Crystal, Space group, Method, Result
Cs2UNp2S6, "C2/m, monoclinic", r²SCAN+rVV10 shifted to the HSE06 gap, computed onset above band gap 0.27 eV; onset of direct absorption at 10 per μm 1.87 eV; direct absorption at 589 nm 23 per μm; efficiency of an ideal solar cell 0.5 μm thick by direct absorption 22.7 %
LaAgAl4Ge2, "R-3m, rhombohedral", r2SCAN, volume 21 Å³/atom
KGaSn2F8, "P-1, triclinic", r2SCAN, energy above hull 20 meV/atom; cohesive energy 4.13 eV/atom; density 4.02 g/cm³; formation energy with spin-orbit coupling -2.691 eV/atom
Rb2PuTa2O7, I4/mmm, r2SCAN, net magnetic moment 0.5 μB/atom
SrSc2Pd9, "R-3m, rhombohedral", r2SCAN, field gradient Vzz (Sr) 5.42 ×10²¹ V/m²; field gradient's asymmetry (Sr) 0.00; quadrupole coupling size (Sr) 40.0 MHz; highest NQR line (Sr) 6.66 MHz; field gradient Vzz (Sc) 0.63 ×10²¹ V/m²; field gradient's asymmetry (Sc) 0.00
TiAs2 (titanium diarsenide), "I4/mcm, tetragonal", r2SCAN, resistivity times mean free path along worst axis 49.5 ×10⁻¹⁶ Ω m²
Cu3MnV4O14, "P1, triclinic", HSE06, computed band gap 2.1 eV
Mg2Pt2Al, C2/c, r2SCAN, formation energy -0.9 eV/atom
Y4NiPd3, "Pmm2, orthorhombic", r2SCAN, states at the Fermi level per eV per atom of its element (Y 4d) 0.81; states at the Fermi level per eV per atom of its element (Ni 3d) 0.32; states at the Fermi level per eV per atom of its element (Pd 4d) 0.11
K2YPuO4, P2/m, r2SCAN, mean electron effective mass 14.00 m_e
CrTi4Se8, "C2/m, monoclinic", r2SCAN, log moment slope with log volume 0.82; hydrostatic bulk modulus 47.8 GPa
NaUTiS4, "Imma, orthorhombic", r2SCAN, states at Fermi level with spin-orbit coupling 0.50 per eV per atom